Relaxed structures from a DFT study of these cases:
- an S vacancy with added 2 F near the interface of amorphous HfO2 on monolayer WS2
- an S vacancy near the interface of amorphous HfO2 on monolayer WS2

They can include metastable forms and reference structures, such as a clean host or a free molecule. Learned potentials proposed many of the starting structures, and made any amorphous part.

A periodic cell (F2H8Hf46O96S31W16, charge -3, net moment 1 μB), relaxed in r2SCAN+rVV10:
199
Lattice="12.6808 0 0 0 10.9819 0 0 0 19.6542" pbc="T T T"
S 2.369 9.626 1.293
S 0.749 1.443 1.408
S 3.993 1.479 1.398
S 2.416 4.148 1.435
S 0.795 6.885 1.393
S 3.993 6.916 1.399
S 11.856 9.72 1.432
S 5.594 4.196 1.468
S 8.759 4.192 1.54
S 11.899 4.163 1.495
S 10.316 6.933 1.491
S 7.197 6.987 1.496
S 5.599 9.732 1.456
S 8.72 9.749 1.532
S 7.125 1.441 1.557
S 10.309 1.482 1.561
W 2.393 0.469 2.817
W 0.806 8.745 2.91
W 3.963 8.785 2.927
W 5.418 0.49 3.046
W 11.923 0.534 3.047
W 0.849 3.242 3.021
W 4.024 3.291 3.022
W 2.405 5.988 2.964
W 5.576 6.05 3.002
W 11.927 6.014 3.023
W 10.329 8.775 3.031
W 8.744 0.563 3.112
W 7.148 3.324 3.084
W 10.34 3.297 3.118
W 8.746 6.03 3.079
W 7.118 8.805 3.055
S 2.382 9.695 4.449
S 0.977 1.386 4.533
F 4.385 1.877 4.488
S 0.862 6.951 4.523
S 3.958 6.973 4.512
S 11.962 9.647 4.537
S 7.06 1.442 4.614
S 2.434 4.176 4.575
S 11.983 4.206 4.614
S 5.555 4.277 4.592
S 10.357 6.95 4.611
S 7.128 6.976 4.599
S 5.462 9.69 4.623
S 8.724 9.668 4.599
S 10.366 1.449 4.692
S 8.735 4.218 4.672
F 3.421 0.327 6.203
H 8.985 10.103 6.693
H 11.438 7.518 6.876
H 9.062 3.397 7.178
O 12.067 10.689 7.273
O 12.166 2.564 7.389
O 12.257 7.558 7.388
O 9.32 10.678 7.395
Hf 10.833 1.178 7.496
O 2.817 2.52 7.478
H 6.386 5.419 7.471
O 6.875 6.25 7.606
O 1.617 4.835 7.69
O 3.768 6.481 7.766
O 5.491 3.85 7.891
O 4.489 9.692 7.941
O 9.019 2.805 7.95
O 2.063 9.711 7.994
Hf 3.279 0.573 8.095
O 5.351 1.066 8.29
Hf 3.668 4.529 8.311
Hf 1.11 2.92 8.446
O 11.106 4.975 8.375
Hf 0.154 9.324 8.411
O 7.706 8.921 8.544
Hf 0.178 5.872 8.601
Hf 6.759 2.562 8.691
Hf 3.393 8.153 8.667
Hf 6.126 10.171 8.897
O 1.403 7.514 9.13
O 1.224 1.076 9.202
O 7.665 0.644 9.297
Hf 7.342 6.97 9.321
O 10.587 0.717 9.426
Hf 9.253 10.015 9.43
O 9.269 6.42 9.492
O 10.858 8.82 9.484
O 7.622 4.419 9.627
Hf 9.744 4.378 9.663
O 5.467 8.005 9.655
O 3.03 3.196 9.805
O 0.65 4.292 9.944
O 3.328 0.124 10.283
O 3.906 5.471 10.251
O 0.577 9.734 10.386
O 12.325 6.551 10.536
O 6.118 2.513 10.57
O 11.266 3.173 10.631
O 3.202 8.255 10.798
O 5.963 10.531 10.835
O 8.586 8.511 10.916
O 8.72 2.63 11.035
Hf 10.361 7.338 10.999
Hf 1.402 0.538 11.125
O 6.667 6.189 11.203
Hf 1.014 7.976 11.212
Hf 10.489 1.523 11.325
Hf 4.777 6.935 11.327
O 10.395 5.317 11.439
O 9.051 10.895 11.355
Hf 7.28 1.033 11.453
Hf 3.156 4.006 11.584
Hf 7.016 4.126 11.615
Hf 12.34 4.669 11.695
Hf 4.172 10.163 11.838
O 1.661 5.376 12.05
O 12.224 0.749 12.2
O 1.956 2.272 12.169
O 11.791 8.278 12.194
O 5.096 4.185 12.413
O 5.364 8.582 12.537
O 2.208 10.227 12.495
Hf 8.425 9.274 12.811
O 4.682 0.589 13.078
O 7.048 2.389 13.083
O 8.371 4.649 13.094
O 9.451 7.37 13.054
O 1.688 7.86 13.067
O 3.925 6.492 13.19
O 7.295 10.846 13.218
O 9.98 1.682 13.318
O 12.458 3.563 13.431
O 10.116 9.817 13.576
O 12.348 6.142 13.706
O 2.96 3.998 13.786
Hf 1.958 6.059 14.048
Hf 11.36 0.353 14.144
Hf 11.228 7.929 14.119
Hf 1.494 2.57 14.181
Hf 8.71 2.982 14.329
O 6.199 5.944 14.271
Hf 8.23 6.262 14.446
Hf 5.187 7.728 14.368
O 7.358 8.292 14.437
Hf 1.777 9.44 14.404
Hf 6.047 0.868 14.468
Hf 4.82 4.46 14.535
O 12.426 9.582 14.589
O 1.905 0.524 14.706
O 3.714 9.064 14.886
O 4.962 2.478 15.188
Hf 11.735 4.76 15.224
O 10.166 6.142 15.196
O 12.618 1.729 15.379
O 1.11 4.556 15.381
O 1.505 7.526 15.416
O 10.359 3.241 15.505
O 3.608 5.835 15.544
O 7.694 1.755 15.577
O 7.982 4.502 15.557
O 5.872 10.272 15.684
O 10.373 0.507 15.829
O 10.113 8.675 15.915
O 2.439 2.578 16.155
O 5.415 7.783 16.396
O 12.161 6.512 16.482
O 8.035 6.914 16.531
O 5.463 4.484 16.643
Hf 7.244 8.865 16.623
O 1.814 9.657 16.677
Hf 1.458 0.701 16.752
Hf 4.072 9.494 16.884
Hf 11.396 2.064 17.07
Hf 4.399 2.437 17.153
O 11.999 4.06 17.202
Hf 10.352 7.091 17.17
O 8.258 10.487 17.171
O 3.513 0.51 17.331
Hf 1.407 3.972 17.345
Hf 1.008 7.718 17.302
O 12.25 0.107 17.445
Hf 7.379 5.042 17.38
Hf 10.443 10.162 17.387
Hf 7.902 1.511 17.545
Hf 3.979 5.983 17.524
O 3.23 7.907 17.824
O 5.963 1.53 17.931
O 1.81 5.912 17.894
O 0.721 2.195 18.031
O 11.8 8.454 17.954
O 3.427 3.988 18.089
O 9.915 1.238 18.2
O 7.993 3.394 18.158
O 5.838 9.4 18.156
O 9.344 5.615 18.252
O 9.182 8.506 18.318
O 5.848 6.059 18.538
H 9.715 4.873 18.743
H 6.023 10.209 18.654
H 6.039 6.683 19.253
H 9.086 8.399 19.272

A periodic cell (F2H8Hf46O96S31W16, charge -3, net moment 1 μB), relaxed in r2SCAN+rVV10:
199
Lattice="12.6808 0 0 0 10.9819 0 0 0 19.6542" pbc="T T T"
S 7.018 1.402 1.287
S 10.251 1.451 1.411
S 6.993 6.921 1.446
S 10.187 6.878 1.436
S 8.641 9.647 1.367
S 11.808 9.665 1.444
S 0.698 1.438 1.495
S 3.867 1.421 1.542
S 8.518 4.125 1.517
S 2.263 4.175 1.535
S 5.45 4.154 1.522
S 11.776 4.167 1.485
S 0.682 6.913 1.497
S 3.817 6.949 1.518
S 2.265 9.687 1.499
S 5.397 9.78 1.528
W 8.595 0.521 2.826
W 11.767 0.508 3.02
W 10.171 3.236 3.026
W 5.433 6.044 3.044
W 8.578 6.022 3.016
W 11.759 5.999 3.041
W 10.195 8.738 2.966
W 0.679 8.75 3.042
W 7.03 8.78 2.968
W 2.24 0.511 3.082
W 5.576 0.661 3.073
W 6.95 3.05 3.053
W 0.666 3.258 3.08
W 3.845 3.266 3.09
W 2.262 6.009 3.085
W 3.826 8.765 3.067
S 8.584 9.742 4.475
S 0.622 1.416 4.618
S 3.861 1.428 4.644
S 10.052 1.391 4.553
S 8.53 4.118 4.575
S 5.452 4.2 4.612
S 11.727 4.174 4.608
S 0.656 6.923 4.62
S 3.865 6.937 4.637
S 10.15 6.933 4.568
S 7.025 6.98 4.569
S 11.747 9.647 4.561
S 2.248 9.664 4.636
S 5.483 9.727 4.56
F 6.613 1.73 4.748
S 2.261 4.179 4.661
H 10.636 7.429 6.816
F 6.014 0.151 6.88
H 7.541 10.787 6.976
H 8.249 3.398 7.14
O 1.607 1.999 7.256
O 11.151 10.649 7.329
O 11.223 2.582 7.377
H 5.507 5.496 7.378
O 11.405 7.49 7.402
O 8.433 10.694 7.379
Hf 9.927 1.151 7.527
O 0.746 4.731 7.639
O 5.968 6.332 7.559
O 2.794 6.611 7.593
O 4.517 3.936 7.772
O 8.164 2.841 7.935
O 3.494 9.778 7.928
O 1.111 9.726 8.049
Hf 2.764 4.726 8.226
Hf 2.256 0.514 8.38
O 4.218 1.226 8.405
Hf 0.202 2.825 8.372
O 10.253 4.951 8.425
Hf 11.871 9.262 8.46
Hf 5.754 2.632 8.649
Hf 11.996 5.817 8.6
O 6.744 8.984 8.576
Hf 5.248 10.398 8.597
Hf 2.489 8.155 8.714
O 0.522 7.461 9.145
O 6.732 0.799 9.299
Hf 6.377 7.07 9.289
O 0.21 1.099 9.363
Hf 8.321 10.045 9.425
O 9.69 0.712 9.462
O 8.3 6.385 9.466
O 9.905 8.82 9.457
O 2.194 3.167 9.555
O 6.65 4.376 9.574
Hf 8.784 4.366 9.633
O 4.428 7.827 9.615
O 12.591 4.242 10.034
O 2.789 5.57 10.112
O 2.32 0.172 10.369
O 12.332 9.652 10.427
O 5.133 2.565 10.549
O 11.357 6.516 10.47
O 10.347 3.18 10.602
O 4.995 10.549 10.665
O 2.272 8.245 10.866
O 7.655 8.516 10.89
Hf 9.391 7.321 10.973
O 7.772 2.681 11.065
Hf 0.366 0.473 11.249
O 5.768 6.207 11.159
Hf 0.091 7.866 11.234
Hf 9.491 1.562 11.335
O 8.059 10.924 11.329
Hf 6.247 1.042 11.402
Hf 1.977 4.019 11.356
O 9.43 5.306 11.434
Hf 3.837 6.802 11.37
Hf 6.037 4.155 11.572
Hf 11.362 4.673 11.676
Hf 3.286 10.106 11.781
O 0.67 5.546 12
O 0.946 2.298 12.108
O 11.225 0.744 12.237
O 4.018 4.439 12.199
O 10.826 8.225 12.166
O 4.504 8.539 12.46
O 1.33 10.232 12.542
Hf 7.45 9.289 12.78
O 3.785 0.544 13.017
O 8.472 7.377 13.029
O 6.011 2.443 13.058
O 7.384 4.666 13.071
O 0.674 7.902 13.108
O 6.342 10.88 13.195
O 8.998 1.687 13.329
O 2.936 6.597 13.274
O 11.486 3.584 13.399
O 9.15 9.82 13.541
O 1.949 4.045 13.641
O 11.373 6.149 13.707
Hf 0.97 6.086 14.047
Hf 10.249 7.939 14.096
Hf 10.372 0.354 14.165
Hf 0.516 2.607 14.159
O 5.209 5.983 14.217
Hf 7.71 2.994 14.307
Hf 3.801 4.513 14.43
Hf 7.252 6.273 14.415
Hf 4.266 7.819 14.351
O 6.414 8.324 14.436
Hf 0.819 9.465 14.418
Hf 5.083 0.883 14.457
O 11.453 9.585 14.584
O 0.909 0.558 14.688
O 2.76 9.103 14.89
O 3.955 2.519 15.084
Hf 10.744 4.772 15.214
O 9.19 6.164 15.177
O 11.631 1.766 15.367
O 0.121 4.556 15.35
O 0.57 7.538 15.442
O 9.369 3.263 15.486
O 7.002 4.517 15.524
O 2.564 5.73 15.549
O 6.706 1.773 15.573
O 4.911 10.271 15.679
O 9.377 0.528 15.836
O 9.119 8.702 15.903
O 1.457 2.611 16.118
O 4.441 7.775 16.383
O 11.182 6.545 16.464
O 7.049 6.904 16.492
O 4.487 4.494 16.586
Hf 6.294 8.865 16.645
Hf 0.483 0.731 16.739
O 0.845 9.682 16.689
Hf 3.108 9.515 16.892
Hf 10.409 2.084 17.065
Hf 3.431 2.501 17.073
Hf 9.36 7.108 17.146
O 11.017 4.083 17.19
O 7.275 10.52 17.165
O 2.55 0.544 17.285
Hf 0.423 3.995 17.322
Hf 6.408 5.051 17.349
Hf 0.022 7.737 17.302
O 11.27 0.125 17.422
Hf 9.447 10.184 17.395
Hf 3.003 5.988 17.484
Hf 6.919 1.533 17.569
O 2.26 7.912 17.826
O 4.971 1.614 17.901
O 0.815 5.929 17.892
O 12.43 2.217 18.025
O 10.776 8.475 17.962
O 7.074 3.422 18.123
O 2.444 4.004 18.066
O 8.947 1.248 18.206
O 8.092 8.493 18.243
O 4.86 9.364 18.173
O 8.358 5.656 18.252
O 4.876 6.028 18.518
H 8.707 4.93 18.785
H 5.067 10.074 18.796
H 5.015 6.654 19.24
H 7.963 8.381 19.193

A periodic cell (F2H8Hf46O96S31W16, charge -2), relaxed in r2SCAN+rVV10:
199
Lattice="12.6808 0 0 0 10.9819 0 0 0 19.6542" pbc="T T T"
S 6.045 4.138 1.327
S 4.385 1.337 1.402
S 7.554 1.318 1.449
S 2.753 4.114 1.357
S 9.19 4.076 1.448
S 12.32 4.069 1.438
S 1.211 6.839 1.393
S 10.745 6.842 1.428
S 4.382 6.854 1.407
S 7.593 6.859 1.412
S 2.809 9.609 1.407
S 12.323 9.613 1.437
S 1.247 1.303 1.464
S 10.748 1.34 1.516
S 6.007 9.618 1.456
S 9.166 9.624 1.487
W 4.429 3.238 2.783
W 2.804 5.914 2.947
W 5.995 5.925 2.942
W 2.859 0.408 3.016
W 5.92 0.443 3.01
W 1.251 3.169 2.986
W 7.55 3.196 2.959
W 10.754 3.187 3.042
W 9.154 5.924 2.988
W 12.336 5.916 2.984
W 1.232 8.646 2.964
W 4.398 8.666 2.968
W 7.57 8.655 3.006
W 10.761 8.666 3.001
W 9.128 0.444 3.054
W 12.351 0.421 3.051
F 4.405 0.84 4.407
S 2.912 4.029 4.482
S 5.921 4.045 4.483
S 1.252 6.814 4.541
S 4.401 6.82 4.513
S 7.554 6.814 4.548
S 10.742 6.823 4.547
S 2.809 9.521 4.524
S 10.731 1.348 4.614
S 1.285 1.36 4.569
S 7.485 1.386 4.581
S 9.124 4.099 4.56
S 12.368 4.104 4.568
S 12.362 9.545 4.56
S 5.972 9.572 4.559
S 9.154 9.552 4.558
F 3.05 0.366 6.294
H 8.982 10.099 6.689
H 11.32 7.531 6.879
H 8.985 3.427 7.173
O 11.906 10.681 7.246
O 12.056 2.578 7.353
H 6.252 5.468 7.44
O 12.155 7.578 7.361
O 9.15 10.762 7.369
Hf 10.718 1.198 7.521
O 2.697 2.587 7.479
O 6.739 6.303 7.564
O 1.48 4.872 7.667
O 3.619 6.525 7.737
O 8.916 2.823 7.934
O 5.362 3.894 7.863
O 4.344 9.753 7.929
O 1.923 9.74 8.04
Hf 3.139 0.642 8.18
O 5.217 1.113 8.278
Hf 3.537 4.567 8.295
Hf 0.979 2.965 8.434
O 10.983 5 8.361
Hf 0.019 9.344 8.412
O 7.576 8.958 8.523
Hf 0.053 5.905 8.6
Hf 6.629 2.607 8.679
Hf 3.26 8.193 8.661
Hf 5.993 10.207 8.882
O 1.27 7.542 9.134
O 1.103 1.122 9.202
O 7.532 0.68 9.287
Hf 7.207 7.006 9.292
O 10.48 0.731 9.435
Hf 9.115 10.049 9.424
O 9.133 6.449 9.472
O 10.713 8.842 9.456
O 7.494 4.444 9.598
O 5.333 8.043 9.63
Hf 9.616 4.409 9.651
O 2.92 3.213 9.797
O 0.529 4.325 9.937
O 3.758 5.509 10.234
O 3.186 0.165 10.307
O 0.423 9.77 10.386
O 12.189 6.582 10.533
O 5.985 2.55 10.553
O 11.139 3.199 10.616
O 3.071 8.294 10.792
O 5.814 10.571 10.818
O 8.45 8.546 10.898
O 8.588 2.664 11.024
Hf 10.222 7.366 10.984
Hf 1.253 0.569 11.135
O 6.531 6.217 11.17
Hf 0.875 8.013 11.208
Hf 10.351 1.559 11.329
Hf 4.642 6.967 11.308
O 8.914 10.929 11.343
Hf 7.141 1.066 11.438
O 10.257 5.345 11.424
Hf 3.02 4.036 11.57
Hf 6.884 4.16 11.597
Hf 12.205 4.699 11.689
Hf 4.035 10.188 11.847
O 1.522 5.401 12.044
O 12.084 0.782 12.209
O 1.811 2.306 12.162
O 11.646 8.311 12.182
O 4.962 4.216 12.395
O 5.236 8.607 12.526
O 2.062 10.253 12.491
Hf 8.285 9.304 12.797
O 9.308 7.401 13.036
O 4.535 0.618 13.082
O 6.909 2.42 13.069
O 8.235 4.677 13.077
O 1.545 7.889 13.062
O 3.784 6.522 13.163
O 7.152 10.876 13.2
O 9.84 1.709 13.315
O 12.313 3.591 13.425
O 9.974 9.85 13.566
O 12.208 6.169 13.69
O 2.826 4.024 13.777
Hf 1.822 6.085 14.031
Hf 11.22 0.379 14.144
Hf 11.086 7.957 14.102
Hf 1.352 2.599 14.174
O 6.061 5.973 14.248
Hf 8.569 3.011 14.318
Hf 8.089 6.293 14.426
Hf 5.041 7.749 14.354
O 7.217 8.328 14.426
Hf 1.634 9.468 14.399
Hf 5.914 0.895 14.456
Hf 4.689 4.481 14.51
O 12.282 9.605 14.591
O 1.754 0.55 14.703
O 3.576 9.097 14.871
O 4.826 2.507 15.176
Hf 11.595 4.786 15.208
O 10.027 6.17 15.177
O 12.476 1.761 15.384
O 0.973 4.584 15.368
O 1.377 7.552 15.409
O 10.217 3.271 15.501
O 7.843 4.531 15.54
O 3.486 5.878 15.513
O 7.55 1.792 15.571
O 5.731 10.313 15.685
O 10.226 0.545 15.828
O 9.959 8.71 15.899
O 2.294 2.599 16.149
O 5.277 7.819 16.385
O 12.019 6.551 16.459
O 7.89 6.935 16.502
O 5.33 4.515 16.633
Hf 7.111 8.896 16.603
O 1.672 9.683 16.678
Hf 1.311 0.729 16.75
Hf 3.93 9.524 16.872
Hf 11.25 2.097 17.069
Hf 4.264 2.462 17.131
Hf 10.202 7.117 17.143
O 11.859 4.094 17.194
O 8.111 10.529 17.165
O 3.374 0.54 17.328
Hf 1.263 3.996 17.33
Hf 0.861 7.743 17.282
O 12.1 0.135 17.446
Hf 7.246 5.074 17.358
Hf 10.288 10.191 17.371
Hf 7.768 1.552 17.539
Hf 3.846 6.013 17.484
O 3.098 7.931 17.828
O 1.671 5.937 17.872
O 5.827 1.578 17.957
O 0.578 2.224 18.044
O 11.633 8.479 17.955
O 3.295 4.018 18.058
O 9.771 1.273 18.211
O 7.873 3.434 18.155
O 9.206 5.657 18.247
O 5.687 9.449 18.15
O 8.979 8.517 18.267
O 5.73 6.13 18.502
H 5.873 10.302 18.57
H 9.577 4.893 18.705
H 5.898 6.888 19.074
H 8.856 8.392 19.213

A periodic cell (F2H8Hf46O96S31W16, charge -2), relaxed in r2SCAN+rVV10:
199
Lattice="12.6808 0 0 0 10.9819 0 0 0 19.6542" pbc="T T T"
S 2.617 9.584 1.328
S 1.007 1.403 1.42
S 4.22 1.434 1.418
S 1.049 6.842 1.426
S 4.22 6.882 1.442
S 12.116 9.668 1.437
S 7.37 1.397 1.527
S 10.563 1.432 1.535
S 2.668 4.115 1.49
S 5.81 4.15 1.478
S 12.157 4.126 1.496
S 8.998 4.152 1.519
S 7.411 6.945 1.488
S 10.565 6.89 1.477
S 5.817 9.726 1.507
S 8.965 9.696 1.523
W 2.634 0.425 2.84
W 1.05 8.7 2.94
W 12.166 0.491 3.044
W 1.084 3.2 3.043
W 2.653 5.962 3.015
W 5.815 6.009 3.021
W 12.166 5.972 3.032
W 4.188 8.738 2.967
W 10.573 8.729 3.024
W 8.99 0.52 3.09
W 5.699 0.561 3.074
W 4.264 3.208 3.053
W 7.395 3.257 3.061
W 10.582 3.251 3.095
W 8.979 6 3.055
W 7.367 8.77 3.061
S 1.194 1.342 4.549
F 4.646 1.778 4.534
S 12.193 9.609 4.546
S 2.62 9.656 4.484
S 7.355 1.423 4.625
S 2.677 4.124 4.604
S 5.816 4.206 4.596
S 8.975 4.179 4.639
S 12.204 4.16 4.619
S 1.086 6.908 4.561
S 4.217 6.928 4.561
S 7.378 6.934 4.601
S 10.58 6.903 4.596
S 8.98 9.631 4.591
S 5.71 9.694 4.61
S 10.596 1.408 4.663
F 3.451 0.372 6.208
H 9.001 10.098 6.709
H 11.341 7.525 6.918
H 9.027 3.415 7.19
O 11.958 10.676 7.255
O 12.107 2.569 7.366
O 12.19 7.567 7.374
O 9.208 10.744 7.395
Hf 10.768 1.192 7.533
O 2.733 2.52 7.468
H 6.307 5.43 7.481
O 6.795 6.267 7.587
O 1.544 4.843 7.675
O 3.689 6.499 7.751
O 5.411 3.862 7.879
O 4.42 9.702 7.938
O 8.967 2.81 7.95
O 1.989 9.735 7.967
Hf 3.211 0.587 8.104
O 5.281 1.081 8.298
Hf 3.592 4.548 8.309
Hf 1.037 2.929 8.447
O 11.034 4.988 8.365
Hf 0.083 9.335 8.406
O 7.637 8.936 8.538
Hf 0.108 5.882 8.599
Hf 6.683 2.578 8.697
Hf 3.32 8.168 8.662
Hf 6.056 10.185 8.898
O 1.329 7.535 9.118
O 1.135 1.084 9.2
O 7.593 0.663 9.306
Hf 7.265 6.984 9.31
O 10.533 0.719 9.448
Hf 9.177 10.033 9.439
O 9.193 6.434 9.483
O 10.777 8.831 9.468
O 7.549 4.428 9.616
O 5.393 8.015 9.649
Hf 9.672 4.394 9.66
O 2.952 3.205 9.793
O 0.577 4.308 9.937
O 3.828 5.482 10.242
O 3.249 0.136 10.277
O 0.498 9.745 10.378
O 12.253 6.566 10.53
O 6.039 2.53 10.571
O 11.192 3.186 10.625
O 3.127 8.265 10.791
O 5.887 10.544 10.834
O 8.513 8.529 10.912
O 8.644 2.648 11.041
Hf 10.285 7.353 10.992
Hf 1.319 0.549 11.125
O 6.593 6.201 11.193
Hf 0.939 7.99 11.207
Hf 10.412 1.544 11.339
Hf 4.701 6.944 11.323
O 10.319 5.332 11.433
O 8.975 10.912 11.36
Hf 7.202 1.048 11.456
Hf 3.08 4.012 11.577
Hf 6.943 4.142 11.612
Hf 12.265 4.682 11.693
Hf 4.095 10.174 11.834
O 1.588 5.382 12.044
O 12.148 0.761 12.21
O 1.878 2.282 12.163
O 11.712 8.291 12.189
O 5.02 4.203 12.408
O 5.285 8.592 12.534
O 2.128 10.234 12.489
Hf 8.348 9.287 12.81
O 9.37 7.383 13.05
O 4.6 0.598 13.078
O 6.965 2.404 13.084
O 8.293 4.661 13.094
O 1.607 7.868 13.062
O 3.847 6.504 13.187
O 7.217 10.859 13.22
O 9.902 1.692 13.327
O 12.376 3.569 13.425
O 10.04 9.828 13.577
O 12.267 6.148 13.693
O 2.885 4.003 13.78
Hf 1.882 6.066 14.038
Hf 11.284 0.36 14.148
Hf 11.15 7.938 14.112
Hf 1.414 2.577 14.175
Hf 8.628 2.994 14.328
O 6.119 5.955 14.272
Hf 8.149 6.275 14.443
Hf 5.106 7.739 14.365
O 7.277 8.308 14.437
Hf 1.699 9.448 14.399
Hf 5.966 0.877 14.465
Hf 4.744 4.465 14.526
O 12.348 9.587 14.596
O 1.821 0.53 14.705
O 3.636 9.076 14.887
O 4.885 2.49 15.191
Hf 11.654 4.768 15.213
O 10.085 6.151 15.19
O 12.538 1.74 15.383
O 1.03 4.563 15.37
O 1.438 7.533 15.411
O 10.277 3.252 15.508
O 3.53 5.838 15.538
O 7.61 1.77 15.579
O 7.902 4.513 15.56
O 5.79 10.29 15.694
O 10.289 0.521 15.833
O 10.025 8.689 15.913
O 2.359 2.583 16.154
O 5.336 7.796 16.399
O 12.081 6.531 16.461
O 7.951 6.925 16.525
Hf 7.165 8.88 16.617
O 5.383 4.494 16.655
O 1.735 9.663 16.682
Hf 1.374 0.709 16.752
Hf 3.988 9.501 16.885
Hf 11.313 2.078 17.07
Hf 4.321 2.443 17.15
O 11.918 4.077 17.199
Hf 10.269 7.098 17.157
O 8.171 10.505 17.187
O 3.43 0.52 17.343
Hf 1.323 3.979 17.331
Hf 0.925 7.724 17.288
Hf 7.297 5.058 17.376
Hf 10.355 10.172 17.379
O 12.164 0.117 17.453
Hf 7.825 1.534 17.543
Hf 3.898 5.986 17.509
O 3.155 7.909 17.835
O 1.726 5.917 17.89
O 5.885 1.542 17.952
O 0.637 2.208 18.037
O 11.711 8.457 17.96
O 3.344 3.991 18.091
O 9.83 1.262 18.21
O 7.906 3.416 18.18
O 5.751 9.42 18.169
O 9.265 5.633 18.259
O 9.079 8.504 18.302
O 5.774 6.094 18.544
H 5.94 10.267 18.598
H 9.639 4.862 18.702
H 5.951 6.846 19.122
H 8.974 8.389 19.252
